Computed values

We ran HSE06 hybrid DFT on hexagonal BaMgSe2 (P6_3/mmc) and found that its computed band gap is 2.6 eV.

We ran r2SCAN meta-GGA on orthorhombic NbCuNi6 (Cmmm) (-3% equibiaxial strain in (001), other strain components zero) and found that its computed band gap is 0.0 eV.